First-principles data

[SG4] SrSnF6 (space group R-3): elastic constant C33 = 23.35 GPa, elastic constant C44 = 20.63 GPa, Poisson's ratio from the Hill-averaged bulk and shear moduli = -0.113, polycrystalline longitudinal elastic wave velocity v_l = 2.607 km/s, shear sound speed (polycrystalline) = 1.935 km/s, Debye characteristic temperature from elastic data = 224.7 K
[PBEsol] Al3MgBa (space group I-4m2): elastic constant C33 = 88.02 GPa, elastic constant C44 = 46.32 GPa, free-carrier plasma energy averaged over all directions = 3.831 eV, in-plane Drude plasma frequency = 4.207 eV, Drude ħω_p (c-axis component) = 2.939 eV, direction-averaged ρλ = 21.70 10⁻¹⁶ Ω m²
[PBEsol] AgF2H (space group P63/mmc): elastic constant C33 = 70.47 GPa, elastic constant C44 = 3.29 GPa, Poisson's ratio from the Hill-averaged bulk and shear moduli = 0.473, polycrystalline longitudinal elastic wave velocity v_l = 3.349 km/s
[HSE06] Ru2SrGeAs (space group I4mm): elastic constant C33 = 101.7 GPa, elastic constant C44 = 57.38 GPa, Poisson's ratio from the Hill-averaged bulk and shear moduli = 0.200, polycrystalline longitudinal elastic wave velocity v_l = 4.802 km/s, shear sound speed (polycrystalline) = 2.942 km/s, Debye characteristic temperature from elastic data = 362.4 K
[r2SCAN] Cd2MgSe3 (space group P-3m1): elastic constant C33 = 117.3 GPa, elastic constant C44 = 36.00 GPa, Poisson's ratio from the Hill-averaged bulk and shear moduli = 0.275, polycrystalline longitudinal elastic wave velocity v_l = 4.408 km/s, shear sound speed (polycrystalline) = 2.456 km/s, Debye characteristic temperature from elastic data = 289.5 K
[PBEsol] PtLaSb (space group P63mc): elastic constant C33 = 94.04 GPa, elastic constant C44 = 45.09 GPa, Poisson's ratio from the Hill-averaged bulk and shear moduli = 0.325, polycrystalline longitudinal elastic wave velocity v_l = 3.757 km/s, shear sound speed (polycrystalline) = 1.914 km/s, Debye characteristic temperature from elastic data = 219.9 K
[HISS] Nb2BP (space group P63/mmc): elastic constant C33 = 462.1 GPa, elastic constant C44 = 230.4 GPa, Poisson's ratio from the Hill-averaged bulk and shear moduli = 0.217, polycrystalline longitudinal elastic wave velocity v_l = 8.180 km/s, shear sound speed (polycrystalline) = 4.919 km/s, Debye characteristic temperature from elastic data = 675.0 K
[PBEsol] ordered Cd0.25Zn0.75O (space group R-3m): elastic constant C33 = 280.5 GPa, elastic constant C44 = 57.73 GPa, Poisson's ratio from the Hill-averaged bulk and shear moduli = 0.346, polycrystalline longitudinal elastic wave velocity v_l = 5.864 km/s, shear sound speed (polycrystalline) = 2.846 km/s, Debye characteristic temperature from elastic data = 435.5 K
[PBEsol] LaAuZn2Ge (space group I4mm): elastic constant C33 = 127.0 GPa, elastic constant C44 = 42.29 GPa, free-carrier plasma energy averaged over all directions = 4.551 eV, in-plane Drude plasma frequency = 4.607 eV, Drude ħω_p (c-axis component) = 4.436 eV, direction-averaged ρλ = 15.38 10⁻¹⁶ Ω m²
[PBEsol] CuAg2Pt3 (space group P-3m1): elastic constant C33 = 306.7 GPa, elastic constant C44 = 42.69 GPa, Poisson's ratio from the Hill-averaged bulk and shear moduli = 0.351, polycrystalline longitudinal elastic wave velocity v_l = 4.316 km/s, shear sound speed (polycrystalline) = 2.067 km/s, Debye characteristic temperature from elastic data = 281.4 K
[PBEsol] V2WNb2 (space group R-3m): elastic constant C33 = 257.3 GPa, elastic constant C44 = 60.23 GPa, free-carrier plasma energy averaged over all directions = 6.258 eV, in-plane Drude plasma frequency = 6.164 eV, Drude ħω_p (c-axis component) = 6.444 eV, direction-averaged ρλ = 5.849 10⁻¹⁶ Ω m²
[HSE06] TiScO (space group P4/nmm): elastic constant C33 = 205.6 GPa, elastic constant C44 = 122.1 GPa, Poisson's ratio from the Hill-averaged bulk and shear moduli = 0.277, polycrystalline longitudinal elastic wave velocity v_l = 7.721 km/s, shear sound speed (polycrystalline) = 4.286 km/s, Debye characteristic temperature from elastic data = 601.9 K